Relaxed structures from a DFT study of an adatom of Si on free-standing monolayer 1T-HfS2

They can include metastable forms and reference structures, such as a clean host or a free molecule. Learned potentials proposed many of the starting structures, and made any amorphous part.

A slab (Hf36S72Si, charge +2), relaxed in HSE06:
109
Lattice="21.8967 0 0 -10.9484 18.9631 0 0 0 19" pbc="T T F"
S 20.071 1.054 7.42
S 1.853 1.09 7.479
S 16.392 1.091 7.478
S 0.044 4.222 7.478
S 18.201 4.224 7.476
S -1.825 7.38 7.527
S 7.314 16.815 7.478
S 10.932 16.814 7.477
S -7.297 16.856 7.53
S 3.646 16.856 7.529
S 5.492 1.083 7.572
S 9.123 1.08 7.592
S 12.754 1.083 7.571
S 7.306 4.233 7.631
S 10.94 4.233 7.631
S 3.709 4.25 7.552
S 14.538 4.25 7.554
S 1.858 7.379 7.57
S 5.492 7.375 7.631
S 12.754 7.375 7.632
S 16.388 7.379 7.571
S -3.659 10.535 7.555
S 0.008 10.535 7.554
S 3.671 10.525 7.59
S 7.31 10.521 7.631
S 10.937 10.521 7.632
S 14.575 10.525 7.592
S 9.123 13.627 7.552
S -5.481 13.691 7.556
S -1.826 13.698 7.555
S 1.83 13.691 7.555
S 5.488 13.667 7.571
S 12.758 13.667 7.572
S -3.648 16.866 7.556
S -0.003 16.866 7.556
S 9.123 7.376 7.659
Hf -1.828 3.22 8.761
Hf -10.9 18.934 8.762
Hf 7.247 18.936 8.762
Hf 1.941 3.23 8.872
Hf 16.307 3.228 8.876
Hf 9.123 15.668 8.871
Hf -3.657 6.355 8.956
Hf 0.006 6.354 8.955
Hf -5.471 9.497 8.998
Hf -1.825 9.495 8.972
Hf 1.82 9.497 8.996
Hf -7.286 12.64 8.999
Hf -3.645 12.647 8.988
Hf -0.005 12.647 8.987
Hf 3.635 12.64 8.997
Hf -9.101 15.782 8.957
Hf -5.465 15.798 8.974
Hf -1.825 15.799 8.989
Hf 1.813 15.798 8.973
Hf 5.45 15.783 8.957
Hf -7.269 18.955 8.958
Hf -3.64 18.955 8.998
Hf -0.011 18.955 8.998
Hf 3.617 18.955 8.957
Hf 5.52 3.157 9.058
Hf 9.124 3.165 9.058
Hf 12.728 3.158 9.058
Hf 7.306 6.327 9.095
Hf 10.94 6.327 9.095
Hf 3.668 6.365 9.057
Hf 14.579 6.364 9.058
Hf 5.476 9.482 9.057
Hf 9.123 9.474 9.096
Hf 12.77 9.481 9.059
Hf 7.271 12.606 9.058
Hf 10.975 12.605 9.06
S -1.825 5.204 10.328
S -9.181 17.943 10.329
S 5.529 17.944 10.329
S -0.101 2.051 10.364
S 3.594 2.109 10.395
S 14.651 2.107 10.395
S 18.342 2.054 10.363
S 1.796 5.223 10.393
S 16.451 5.223 10.395
S -3.638 8.409 10.412
S -0.012 8.409 10.411
S -5.467 11.594 10.433
S -1.825 11.583 10.417
S 1.817 11.594 10.431
S -7.312 14.771 10.413
S -3.656 14.754 10.418
S 0.006 14.754 10.417
S 3.661 14.77 10.412
S 7.325 14.798 10.394
S 10.92 14.799 10.394
S -5.498 17.912 10.413
S -1.825 17.903 10.432
S 1.847 17.912 10.413
S 9.122 18.025 10.365
S 7.294 2.085 10.477
S 10.952 2.085 10.476
S 5.454 5.259 10.49
S 9.123 5.255 10.516
S 12.792 5.258 10.491
S 3.625 8.438 10.476
S 7.285 8.437 10.516
S 10.96 8.436 10.517
S 14.621 8.437 10.477
S 5.455 11.606 10.476
S 9.123 11.612 10.491
S 12.791 11.606 10.478
Si 20.073 1.056 11.58

A slab (Hf36S72Si, charge +1, net moment 1 μB), relaxed in HSE06:
109
Lattice="21.8967 0 0 -10.9484 18.9631 0 0 0 19" pbc="T T F"
S 1.892 1.096 7.408
S 20.001 1.096 7.412
S 10.947 16.776 7.411
S 5.522 1.089 7.574
S 9.132 1.071 7.64
S 12.768 1.073 7.645
S 16.375 1.092 7.586
S -0.002 4.191 7.564
S 3.703 4.238 7.576
S 7.32 4.225 7.646
S 18.191 4.239 7.588
S -1.836 7.368 7.614
S 1.831 7.369 7.607
S 5.493 7.372 7.637
S -3.661 10.528 7.624
S -0.002 10.532 7.61
S 3.659 10.53 7.616
S 7.312 10.521 7.638
S 10.951 10.512 7.65
S 14.587 10.519 7.646
S 9.131 13.637 7.578
S 12.767 13.635 7.578
S -5.484 13.689 7.609
S -1.828 13.697 7.61
S 1.827 13.698 7.608
S 5.484 13.692 7.606
S -7.32 16.868 7.56
S -3.65 16.866 7.606
S 0.001 16.869 7.619
S 3.65 16.869 7.61
S 7.319 16.87 7.564
S 10.951 4.225 7.676
S 14.58 4.226 7.658
S 9.135 7.369 7.672
S 12.767 7.368 7.679
S 16.404 7.371 7.65
Hf 0 0.001 8.564
Hf 3.717 0.049 8.914
Hf 18.181 0.049 8.923
Hf 1.9 3.195 8.917
Hf 19.997 3.194 8.924
Hf 9.131 15.72 8.918
Hf 12.765 15.719 8.917
Hf 0 6.315 9.022
Hf -1.822 9.484 9.046
Hf 1.822 9.484 9.039
Hf -3.646 12.643 9.043
Hf 0 12.643 9.043
Hf 3.646 12.644 9.038
Hf -5.478 15.806 9.018
Hf -1.824 15.8 9.04
Hf 1.824 15.8 9.041
Hf 5.479 15.806 9.02
Hf 10.949 0 9.069
Hf 5.511 3.182 9.064
Hf 9.135 3.163 9.1
Hf 12.763 3.163 9.107
Hf 16.387 3.181 9.078
Hf -3.656 6.343 9.066
Hf 3.657 6.344 9.052
Hf 7.307 6.328 9.097
Hf 10.949 6.32 9.125
Hf 14.59 6.328 9.11
Hf -5.473 9.482 9.076
Hf 5.474 9.482 9.063
Hf 9.121 9.47 9.099
Hf 12.776 9.47 9.105
Hf -7.282 12.624 9.058
Hf 7.282 12.624 9.053
Hf 10.949 12.598 9.069
Hf -3.626 18.959 9.053
Hf 3.627 18.959 9.061
S 0.002 1.981 10.333
S -9.23 17.972 10.331
S 9.233 17.971 10.334
S 3.611 2.084 10.419
S 18.288 2.083 10.43
S -1.814 5.212 10.44
S 1.82 5.212 10.432
S -7.343 14.785 10.432
S 7.343 14.782 10.432
S 10.949 14.795 10.421
S -5.526 17.932 10.43
S 5.526 17.929 10.437
S 7.283 2.095 10.503
S 10.946 2.093 10.531
S 14.612 2.094 10.514
S 5.456 5.26 10.502
S 9.114 5.263 10.541
S 12.778 5.263 10.549
S 16.441 5.26 10.516
S -3.635 8.427 10.5
S 0.002 8.404 10.469
S 3.638 8.425 10.489
S 7.286 8.435 10.525
S 10.946 8.437 10.543
S 14.609 8.437 10.536
S -5.47 11.604 10.497
S -1.824 11.59 10.476
S 1.826 11.589 10.472
S 5.47 11.601 10.489
S 9.12 11.608 10.504
S 12.775 11.609 10.508
S 0 14.749 10.473
S -3.671 14.763 10.467
S 3.671 14.761 10.466
S -1.835 17.9 10.492
S 1.833 17.899 10.495
Si -10.945 18.96 11.592

A slab (Hf36S72Si, charge +1, net moment 1 μB), relaxed in HSE06:
109
Lattice="21.8967 0 0 -10.9484 18.9631 0 0 0 19" pbc="T T F"
S 20.062 1.051 7.431
S 1.848 1.084 7.476
S 12.756 1.076 7.549
S 16.397 1.079 7.461
S 0.036 4.223 7.48
S 3.698 4.244 7.53
S 14.546 4.241 7.528
S 18.209 4.216 7.457
S -1.826 7.376 7.52
S 16.395 7.375 7.548
S -3.657 10.532 7.542
S 0.003 10.531 7.545
S 9.12 13.636 7.527
S -5.481 13.689 7.541
S -1.827 13.693 7.546
S 1.827 13.689 7.544
S 12.759 13.671 7.549
S 7.307 16.82 7.468
S 10.929 16.822 7.461
S -7.299 16.854 7.519
S -3.651 16.86 7.541
S -0.004 16.86 7.542
S 3.646 16.854 7.512
S 5.487 1.077 7.557
S 9.121 1.071 7.567
S 7.3 4.228 7.602
S 10.941 4.226 7.591
S 1.851 7.376 7.561
S 5.486 7.37 7.604
S 9.12 7.373 7.621
S 12.758 7.371 7.591
S 3.663 10.524 7.573
S 7.305 10.522 7.595
S 10.936 10.522 7.593
S 14.58 10.525 7.558
S 5.484 13.669 7.553
Hf -1.829 3.214 8.777
Hf -10.904 18.935 8.777
Hf 7.25 18.936 8.778
Hf 1.938 3.226 8.866
Hf 16.319 3.223 8.861
Hf -3.661 6.342 8.947
Hf 9.127 15.677 8.862
Hf -9.11 15.783 8.947
Hf 5.459 15.785 8.943
Hf 3.627 18.96 8.941
Hf 5.518 3.154 9.037
Hf 9.127 3.164 9.025
Hf 12.737 3.158 9.024
Hf 0 6.347 8.953
Hf 3.666 6.362 9.04
Hf 14.584 6.359 9.023
Hf -5.477 9.49 8.981
Hf -1.833 9.487 8.968
Hf 1.818 9.494 8.986
Hf 5.48 9.482 9.029
Hf 12.774 9.48 9.022
Hf -7.293 12.636 8.981
Hf -3.653 12.64 8.979
Hf -0.008 12.643 8.98
Hf 3.638 12.64 8.982
Hf 7.279 12.61 9.029
Hf 10.976 12.608 9.025
Hf -5.472 15.793 8.966
Hf -1.828 15.796 8.978
Hf 1.82 15.801 8.962
Hf -7.276 18.951 8.95
Hf -3.643 18.952 8.982
Hf -0.008 18.955 8.977
Hf 7.309 6.325 9.06
Hf 10.948 6.328 9.053
Hf 9.131 9.475 9.055
S -1.826 5.211 10.331
S -9.173 17.938 10.329
S 5.522 17.938 10.327
S -0.105 2.047 10.382
S 3.6 2.109 10.384
S 10.955 2.088 10.447
S 14.649 2.11 10.384
S 18.332 2.057 10.371
S 1.802 5.222 10.387
S 16.444 5.224 10.384
S -3.644 8.406 10.406
S -0.01 8.41 10.406
S -5.47 11.59 10.417
S -1.826 11.582 10.41
S 1.821 11.593 10.42
S -7.314 14.766 10.406
S -3.656 14.752 10.408
S 0.007 14.754 10.409
S 3.663 14.767 10.399
S 7.327 14.792 10.385
S 10.923 14.788 10.382
S -5.495 17.911 10.404
S -1.822 17.904 10.415
S 1.847 17.914 10.398
S 9.123 18.015 10.375
S 7.298 2.088 10.457
S 5.461 5.259 10.465
S 9.128 5.255 10.481
S 12.791 5.259 10.456
S 3.633 8.436 10.46
S 7.292 8.435 10.482
S 10.961 8.433 10.484
S 14.617 8.433 10.451
S 5.462 11.603 10.452
S 9.126 11.606 10.459
S 12.788 11.601 10.453
Si 20.061 1.051 11.569

A slab (Hf36S72Si, net moment 2 μB), relaxed in HSE06:
109
Lattice="21.8967 0 0 -10.9484 18.9631 0 0 0 19" pbc="T T F"
S 16.35 1.098 7.425
S 20.136 1.092 7.403
S 7.299 16.777 7.416
S 1.869 1.089 7.585
S 5.481 1.067 7.644
S 9.117 1.068 7.647
S 12.733 1.081 7.571
S 0.051 4.238 7.58
S 14.552 4.232 7.579
S 18.241 4.198 7.569
S -1.819 7.372 7.617
S 1.84 7.373 7.641
S 12.757 7.372 7.645
S 16.412 7.37 7.615
S -3.653 10.534 7.628
S 0.005 10.531 7.631
S 3.659 10.522 7.643
S 7.298 10.515 7.65
S 10.939 10.523 7.644
S 14.588 10.531 7.635
S 5.477 13.644 7.571
S 9.114 13.644 7.584
S -5.479 13.697 7.631
S -1.826 13.698 7.626
S 1.829 13.689 7.615
S 12.764 13.693 7.619
S -7.301 16.864 7.621
S -3.651 16.865 7.635
S -0.005 16.866 7.615
S 3.654 16.863 7.563
S 10.926 16.866 7.576
S 3.668 4.225 7.65
S 7.301 4.222 7.671
S 10.931 4.223 7.651
S 5.483 7.37 7.671
S 9.118 7.37 7.668
Hf 18.247 0 8.594
Hf 0.054 0.05 8.925
Hf 14.549 0.044 8.936
Hf -1.759 3.183 8.919
Hf 16.355 3.182 8.944
Hf 5.486 15.739 8.923
Hf 9.108 15.73 8.938
Hf 18.243 6.307 9.03
Hf 1.838 15.813 9.024
Hf 12.762 15.807 9.039
Hf 7.303 0.002 9.079
Hf 10.942 0.003 9.061
Hf 1.855 3.178 9.069
Hf 5.487 3.162 9.101
Hf 9.125 3.161 9.099
Hf 12.753 3.17 9.065
Hf 0.002 6.337 9.059
Hf 3.66 6.327 9.098
Hf 7.306 6.321 9.117
Hf 10.95 6.323 9.099
Hf 14.588 6.327 9.065
Hf -1.831 9.483 9.055
Hf 1.826 9.483 9.072
Hf 5.477 9.475 9.096
Hf 9.129 9.475 9.099
Hf 12.77 9.478 9.079
Hf 16.417 9.475 9.06
Hf -3.653 12.643 9.064
Hf 0 12.648 9.055
Hf 3.642 12.636 9.057
Hf 7.298 12.613 9.066
Hf 10.955 12.628 9.067
Hf 14.592 12.642 9.062
Hf -5.475 15.802 9.061
Hf -1.82 15.807 9.059
Hf -7.282 18.959 9.066
S 18.253 1.986 10.353
S -0.037 2.087 10.428
S 14.637 2.083 10.437
S -1.83 5.207 10.444
S 16.434 5.216 10.449
S 3.696 14.785 10.442
S 7.296 14.792 10.432
S -9.179 17.936 10.45
S 1.877 17.926 10.445
S 5.585 17.971 10.353
S 9.022 17.972 10.354
S 3.634 2.098 10.511
S 7.301 2.096 10.532
S 10.967 2.097 10.515
S 1.808 5.26 10.506
S 5.469 5.264 10.543
S 9.133 5.263 10.542
S 12.791 5.256 10.518
S -3.648 8.401 10.48
S -0.01 8.423 10.498
S 3.64 8.434 10.527
S 7.299 8.437 10.541
S 10.959 8.433 10.532
S 14.608 8.421 10.507
S -5.477 11.587 10.494
S -1.822 11.587 10.49
S 1.827 11.601 10.5
S 5.473 11.608 10.507
S 9.123 11.608 10.516
S 12.773 11.6 10.507
S -7.322 14.763 10.485
S -3.65 14.752 10.493
S 0.024 14.762 10.478
S 10.904 14.784 10.452
S -5.484 17.903 10.504
S -1.811 17.906 10.507
Si 18.253 -0.001 11.597

A slab (Hf36S72Si), relaxed in HSE06:
109
Lattice="21.8967 0 0 -10.9484 18.9631 0 0 0 19" pbc="T T F"
S 20.056 1.05 7.448
S 10.93 16.831 7.44
S 1.853 1.081 7.481
S 16.397 1.074 7.473
S 0.034 4.23 7.493
S 3.693 4.241 7.517
S 14.552 4.238 7.536
S 18.213 4.215 7.465
S -1.827 7.376 7.543
S 9.119 13.643 7.513
S -5.474 13.689 7.547
S 5.476 13.671 7.546
S 12.764 13.673 7.539
S 7.299 16.83 7.461
S -7.295 16.855 7.517
S -3.648 16.86 7.545
S 3.641 16.855 7.51
S 5.489 1.075 7.558
S 9.122 1.067 7.57
S 12.756 1.072 7.557
S 7.301 4.226 7.596
S 10.944 4.22 7.581
S 1.846 7.376 7.571
S 5.484 7.368 7.597
S 9.12 7.369 7.606
S 12.762 7.365 7.584
S 16.401 7.372 7.563
S -3.653 10.531 7.56
S 0.001 10.53 7.559
S 3.655 10.524 7.572
S 7.3 10.524 7.57
S 10.938 10.523 7.573
S 14.588 10.523 7.552
S -1.826 13.692 7.564
S 1.82 13.688 7.555
S -0.006 16.858 7.553
Hf -1.825 3.212 8.799
Hf -10.905 18.937 8.785
Hf 7.251 18.936 8.8
Hf 1.937 3.226 8.871
Hf 16.326 3.219 8.877
Hf 9.125 15.69 8.853
Hf 5.463 15.786 8.942
Hf 12.779 15.789 8.939
Hf 14.578 -0.002 8.951
Hf 5.515 3.156 9.032
Hf 9.126 3.164 9.023
Hf 12.74 3.157 9.027
Hf 0.002 6.342 8.973
Hf 7.308 6.326 9.047
Hf 10.947 6.328 9.042
Hf 18.238 6.333 8.969
Hf 3.666 6.358 9.038
Hf 14.585 6.355 9.026
Hf -5.476 9.487 8.993
Hf -1.832 9.483 8.993
Hf 1.82 9.488 9.001
Hf 5.479 9.482 9.02
Hf 9.129 9.477 9.033
Hf 12.772 9.481 9.01
Hf -7.295 12.638 8.978
Hf -3.653 12.64 8.996
Hf -0.006 12.641 8.998
Hf 3.639 12.639 8.984
Hf 7.279 12.615 9.009
Hf 10.972 12.614 9.003
Hf -5.476 15.795 8.972
Hf -1.829 15.798 8.992
Hf 1.824 15.802 8.974
Hf -7.28 18.954 8.952
Hf -3.646 18.956 8.989
Hf -0.008 18.955 8.987
S -9.169 17.934 10.331
S 5.521 17.932 10.338
S -0.101 2.043 10.405
S 3.604 2.109 10.388
S 14.648 2.109 10.404
S 18.333 2.057 10.393
S -1.822 5.211 10.354
S 1.81 5.222 10.397
S 16.437 5.226 10.4
S -3.648 8.406 10.433
S -0.006 8.409 10.429
S -5.476 11.594 10.424
S -1.828 11.585 10.431
S 1.827 11.594 10.432
S 5.467 11.604 10.442
S 9.127 11.608 10.437
S 12.781 11.603 10.439
S -7.321 14.766 10.409
S -3.66 14.754 10.421
S 0.008 14.756 10.428
S 3.667 14.764 10.404
S 7.332 14.791 10.386
S 10.921 14.784 10.373
S -5.497 17.912 10.409
S -1.824 17.908 10.426
S 1.845 17.915 10.409
S 9.128 18.002 10.38
S 7.296 2.093 10.465
S 10.953 2.09 10.451
S 5.467 5.261 10.462
S 9.127 5.259 10.474
S 12.786 5.261 10.455
S 3.641 8.434 10.471
S 7.295 8.438 10.469
S 10.957 8.437 10.475
S 14.609 8.435 10.453
Si 20.065 1.041 11.56

A slab (Hf36S72Si, charge -1, net moment 3 μB), relaxed in r2SCAN+rVV10:
109
Lattice="21.7999 0 0 -10.8999 18.8793 0 0 0 19" pbc="T T F"
S 1.89 1.087 7.411
S 19.92 1.087 7.407
S 10.905 16.703 7.41
S 5.491 1.074 7.564
S 9.089 1.058 7.622
S 12.713 1.059 7.618
S 16.315 1.074 7.555
S 0.005 4.186 7.561
S 3.679 4.214 7.561
S 7.284 4.203 7.625
S 10.901 4.201 7.635
S 14.52 4.204 7.62
S 18.129 4.215 7.555
S -1.82 7.34 7.601
S 1.826 7.339 7.601
S 5.464 7.34 7.619
S 9.091 7.338 7.635
S 12.714 7.34 7.634
S 16.341 7.342 7.618
S -3.636 10.486 7.622
S 0.002 10.488 7.615
S 3.641 10.485 7.617
S 7.277 10.478 7.617
S 10.903 10.471 7.623
S 14.53 10.48 7.621
S -5.453 13.631 7.608
S -1.816 13.636 7.619
S 1.819 13.635 7.614
S 5.458 13.63 7.599
S 9.091 13.589 7.558
S 12.717 13.589 7.562
S -7.271 16.786 7.568
S -3.63 16.788 7.608
S 0.001 16.787 7.621
S 3.634 16.788 7.6
S 7.279 16.785 7.559
Hf 0.004 0 8.594
Hf 3.687 0.044 8.936
Hf 18.118 0.044 8.927
Hf 1.884 3.168 8.932
Hf 19.922 3.168 8.928
Hf 9.099 15.666 8.93
Hf 12.706 15.666 8.935
Hf 14.526 0.001 9.047
Hf 16.332 3.158 9.046
Hf -3.636 6.301 9.048
Hf 0.003 6.278 9.023
Hf 1.82 9.435 9.05
Hf 3.64 12.588 9.048
Hf 7.265 12.576 9.048
Hf -5.46 15.74 9.032
Hf 5.465 15.739 9.021
Hf 7.279 0 9.056
Hf 10.903 0.003 9.063
Hf 9.09 3.148 9.074
Hf 12.716 3.148 9.071
Hf 5.474 3.158 9.054
Hf 3.642 6.301 9.05
Hf 7.273 6.295 9.073
Hf 10.903 6.293 9.083
Hf 14.533 6.295 9.069
Hf -5.45 9.437 9.062
Hf -1.814 9.434 9.052
Hf 5.456 9.438 9.059
Hf 9.086 9.435 9.072
Hf 12.72 9.435 9.072
Hf -7.26 12.577 9.054
Hf -3.635 12.588 9.056
Hf 0.003 12.586 9.059
Hf 10.903 12.561 9.051
Hf -1.818 15.735 9.056
Hf 1.823 15.735 9.051
S 0.001 1.981 10.357
S 3.603 2.08 10.434
S 18.201 2.079 10.426
S -1.808 5.189 10.446
S 1.812 5.191 10.449
S 7.312 14.716 10.447
S 10.901 14.72 10.432
S -9.183 17.889 10.361
S 5.503 17.851 10.445
S 9.185 17.889 10.356
S 7.257 2.092 10.505
S 10.904 2.091 10.512
S 14.55 2.091 10.498
S 5.44 5.237 10.503
S 9.082 5.242 10.521
S 12.725 5.241 10.518
S 16.365 5.235 10.498
S -3.623 8.382 10.498
S 0.003 8.365 10.478
S 3.629 8.384 10.497
S 7.263 8.395 10.511
S 10.903 8.396 10.52
S 14.542 8.393 10.511
S -5.45 11.545 10.502
S -1.816 11.534 10.493
S 1.824 11.535 10.49
S 5.455 11.547 10.495
S 9.086 11.551 10.501
S 12.717 11.55 10.503
S -7.309 14.716 10.454
S -3.652 14.695 10.485
S 0.005 14.687 10.493
S 3.659 14.696 10.477
S -1.822 17.828 10.502
S 1.831 17.828 10.498
S -5.498 17.852 10.455
Si -0.001 0.001 11.593

A slab (Hf36S72Si, charge -1, net moment 1 μB), relaxed in r2SCAN+rVV10:
109
Lattice="21.7999 0 0 -10.8999 18.8793 0 0 0 19" pbc="T T F"
S 10.886 4.195 7.539
S 14.511 4.207 7.526
S 12.708 7.353 7.535
S 9.088 1.04 7.561
S 12.739 1.028 7.58
S 16.399 1.009 7.638
S 1.787 1.05 7.611
S 5.44 1.051 7.574
S 3.611 4.201 7.606
S 7.248 4.201 7.569
S 18.224 4.174 7.631
S -1.808 7.322 7.644
S 1.79 7.33 7.649
S 5.421 7.349 7.605
S 16.378 7.335 7.573
S 9.06 7.354 7.559
S -3.613 10.478 7.596
S 0.001 10.482 7.632
S 3.621 10.497 7.634
S 7.245 10.509 7.603
S 10.885 10.501 7.563
S 14.543 10.49 7.554
S -5.439 13.631 7.57
S -1.8 13.628 7.601
S 1.825 13.642 7.635
S 9.067 13.65 7.6
S 12.711 13.645 7.568
S -7.273 16.787 7.581
S -3.622 16.777 7.573
S 0.021 16.772 7.603
S 10.886 16.808 7.607
S 19.956 1.063 7.667
S -0.059 4.17 7.694
S 5.447 13.667 7.65
S 3.657 16.786 7.651
S 7.257 16.85 7.697
Hf 16.336 3.154 8.941
Hf 3.632 0.002 9.035
Hf 7.269 0.008 9.004
Hf 10.913 0.012 9.018
Hf 5.435 3.141 9.026
Hf 9.081 3.15 8.984
Hf 12.723 3.148 8.983
Hf 1.802 3.157 9.032
Hf 7.264 6.288 9.008
Hf 10.903 6.292 8.967
Hf 14.536 6.288 8.979
Hf 5.448 9.441 9.048
Hf 9.087 9.445 9.005
Hf 12.713 9.441 8.978
Hf 16.345 9.425 9.01
Hf -3.635 12.582 9.024
Hf 10.897 12.603 9.019
Hf 14.527 12.581 8.998
Hf -5.451 15.734 9
Hf -1.812 15.738 9.027
Hf 9.067 15.742 9.025
Hf 12.714 15.732 9.032
Hf -0.002 0.001 9.051
Hf 14.565 0.028 9.072
Hf -0.026 6.264 9.108
Hf 3.624 6.292 9.065
Hf 18.157 6.256 9.064
Hf -1.826 9.423 9.068
Hf 1.808 9.432 9.072
Hf 0.002 12.587 9.061
Hf 3.637 12.6 9.074
Hf 7.264 12.596 9.062
Hf 1.829 15.751 9.075
Hf 5.465 15.772 9.113
Hf 18.231 0.061 9.212
Hf 19.962 3.066 9.198
S 7.278 2.095 10.442
S 10.892 2.111 10.432
S 9.09 5.246 10.427
S 12.705 5.253 10.416
S 16.302 5.267 10.448
S 10.903 8.386 10.424
S 14.519 8.393 10.426
S -5.459 11.536 10.443
S 12.725 11.529 10.435
S -7.255 14.677 10.444
S -5.439 17.823 10.447
S -1.819 17.839 10.449
S 3.658 2.082 10.469
S 14.495 2.133 10.453
S 1.823 5.225 10.514
S 5.461 5.238 10.47
S -3.656 8.392 10.481
S -0.008 8.394 10.519
S 3.638 8.389 10.501
S 7.278 8.386 10.456
S -1.829 11.543 10.485
S 1.813 11.54 10.505
S 5.456 11.535 10.501
S 9.096 11.531 10.465
S -3.638 14.686 10.452
S -0.011 14.692 10.488
S 3.629 14.689 10.523
S 7.29 14.687 10.513
S 10.927 14.667 10.463
S -9.061 17.817 10.48
S 1.806 17.851 10.489
S 0.15 2.055 10.64
S 17.904 2.262 10.645
S -1.838 5.238 10.568
S 9.207 17.708 10.637
S 5.449 17.854 10.577
Si 19.794 1.144 11.474

A slab (Hf36S72Si, charge -1, net moment 1 μB), relaxed in r2SCAN+rVV10:
109
Lattice="21.7999 0 0 -10.8999 18.8793 0 0 0 19" pbc="T T F"
S 19.991 1.045 7.459
S 1.844 1.064 7.472
S 12.707 1.064 7.549
S 16.331 1.066 7.472
S 0.033 4.2 7.464
S 3.678 4.214 7.52
S 14.497 4.217 7.514
S 18.142 4.205 7.471
S -1.813 7.343 7.519
S 1.842 7.341 7.543
S 16.332 7.344 7.548
S -3.635 10.487 7.544
S 0.008 10.487 7.542
S 3.649 10.48 7.55
S 1.823 13.63 7.542
S 5.464 13.614 7.544
S 9.089 13.588 7.52
S -7.259 16.777 7.523
S 0.001 16.784 7.545
S 3.635 16.778 7.52
S 7.279 16.752 7.465
S 10.901 16.751 7.472
S 5.467 1.063 7.552
S 9.086 1.059 7.561
S 7.274 4.202 7.575
S 10.9 4.205 7.578
S 5.466 7.336 7.572
S 9.088 7.339 7.596
S 12.709 7.338 7.578
S 7.28 10.479 7.573
S 10.898 10.479 7.574
S 14.526 10.481 7.561
S -5.449 13.63 7.55
S -1.814 13.634 7.553
S 12.713 13.613 7.552
S -3.628 16.784 7.551
Hf -1.813 3.199 8.806
Hf -10.847 18.849 8.811
Hf 7.224 18.85 8.807
Hf 1.915 3.199 8.877
Hf 16.257 3.201 8.875
Hf 9.087 15.622 8.877
Hf 5.486 3.141 9.022
Hf 9.087 3.148 9.018
Hf 12.688 3.141 9.02
Hf -3.636 6.308 8.958
Hf 0.011 6.306 8.956
Hf 3.65 6.322 9.016
Hf 7.274 6.294 9.035
Hf 10.899 6.294 9.037
Hf 14.524 6.322 9.02
Hf -5.446 9.443 8.99
Hf -1.812 9.438 8.976
Hf 1.82 9.443 8.982
Hf 5.456 9.436 9.011
Hf 9.086 9.433 9.035
Hf 12.718 9.436 9.018
Hf -7.257 12.581 8.993
Hf -3.628 12.585 8.993
Hf 0.004 12.584 8.988
Hf 3.632 12.582 8.983
Hf 7.25 12.558 9.016
Hf 10.924 12.558 9.022
Hf -9.069 15.716 8.964
Hf -5.446 15.731 8.983
Hf -1.812 15.73 8.994
Hf 1.82 15.73 8.976
Hf 5.444 15.717 8.957
Hf -7.245 18.875 8.964
Hf -3.624 18.874 8.993
Hf -0.001 18.875 8.991
Hf 3.62 18.875 8.959
S -0.07 2.054 10.407
S 3.592 2.102 10.406
S 14.581 2.101 10.399
S 18.247 2.052 10.409
S -1.813 5.195 10.356
S 1.803 5.204 10.398
S 16.372 5.203 10.398
S -3.622 8.37 10.42
S -0.001 8.37 10.419
S -5.443 11.536 10.434
S -1.811 11.528 10.426
S 1.818 11.537 10.426
S -7.276 14.696 10.426
S -3.634 14.685 10.433
S 0.011 14.684 10.427
S 3.651 14.696 10.42
S 7.295 14.716 10.399
S 10.876 14.718 10.405
S -5.465 17.833 10.426
S -1.812 17.826 10.435
S 1.841 17.832 10.421
S -9.122 17.853 10.362
S 5.496 17.853 10.357
S 9.086 17.914 10.409
S 7.266 2.083 10.459
S 10.909 2.083 10.462
S 5.44 5.238 10.456
S 9.086 5.235 10.475
S 12.732 5.236 10.457
S 3.622 8.393 10.452
S 7.261 8.395 10.474
S 10.91 8.394 10.474
S 14.551 8.392 10.461
S 5.442 11.546 10.452
S 9.085 11.55 10.456
S 12.73 11.546 10.459
Si 19.988 1.048 11.541
